Compound  Symmetry  Functional  Result
KTi3Bi5  P6/mmm  r²SCAN+rVV10  6p-projected electron count per Bi site in the occupied bands 3.5; normalized first moment of the occupied Bi 6p projected density of states about E_F -2.57 eV
Bi4O3(BO3)2  P21/c  r²SCAN  conduction-band effective mass 0.99 m_e
Tl3Nd2AcTe6  C2/m  r²SCAN+rVV10  Bader partial charge averaged over Tl sites 0.49 e; Bader partial charge averaged over Nd sites 1.75 e; Bader partial charge averaged over Ac sites 1.88 e; Bader partial charge averaged over Te sites -1.14 e
UNpCl6  R-3  r²SCAN+U  local magnetic moment on U 2.72 μ_B; local magnetic moment on Np 3.71 μ_B
Fe4Ti2O9  P-1  r²SCAN+U shifted to the HSE06 gap  calculated absorption onset relative to the band gap 0.03 eV; direct-transition absorption onset at α = 10 × 10⁴ cm⁻¹ 1.70 eV; direct absorption coefficient at 589 nm 2.3 per μm; ideal solar conversion efficiency of a 0.5 micron thick PV cell without phonon-assisted absorption 29.9 %
Ta2Ru5As  Pbam  r²SCAN  Bader partial charge averaged over Ta sites 1.46 e; Bader partial charge averaged over Ru sites -0.54 e; Bader partial charge averaged over As sites -0.21 e
Ag7Au2Al2  C2/m  r²SCAN  electronic density of states N(E_F) with SO coupling 0.26 per eV per atom
Y2Pd6Sn  P-3m1  r²SCAN  bulk modulus B_0 127 GPa
YPtAl4  Cmcm  r²SCAN  electronic density of states N(E_F) with SO coupling 0.32 per eV per atom; cohesive energy E_c including the spin-orbit interaction 4.72 eV atom⁻¹
Ba2HfTe4  P21/m  r²SCAN+rVV10 shifted to the HSE06 gap  long-wavelength refractive index 2.56; ion-clamped dielectric constant 6.55; index of refraction at 589 nm 2.90; static electronic birefringence 0.022; birefringence Δn at 589 nm 0.133; direct-transition absorption onset at α = 1 × 10⁴ cm⁻¹ 2.47 eV
HfVFe4  F-43m  r²SCAN  volume per atom 13.6 A^3/atom
CuMnTeSe  R3m  r²SCAN+rVV10  ρλ figure of merit along the worst transport axis 45.2 ×10⁻¹⁶ Ω m²